With transition-state theory on rev-vdW-DF2//r2SCAN+rVV10, we obtain for the reaction [C4H10O3P]* + Ru(chd)(CO)3 → [C4H10O3P]Ru(chd)(CO)2* + CO (Ru(chd)(CO)3 = tricarbonyl(1,3-cyclohexadiene)ruthenium) at a full inhibitor layer of butylphosphonic acid (bound by BuPO3H2 + OH* → PC4H10O3* + H2O; 3.4 per nm²) on OH-terminated amorphous SiO2 (4.1 OH nm⁻²) (supercell area 1.45 nm², p_gas = 10 Pa) (remark: not checked against measurements; one patch of a glass that a learned potential made; the slab has a lower form; with estimated vibrations) a kB T² d ln k_des/dT for the gaseous product at 250 °C of 0.19 eV and a log10 of the desorption rate constant of the gaseous product in s⁻¹ at 250 °C of 11.6.